DFT results

Calculations on the (010) surface of K2BaCd2Te4 (space group C2/m) (9.2 Å film) with DFT-HSE06 (remark: doubtful: it includes the strain energy of another functional's geometry) yield a surface energy of 0.38 J/m².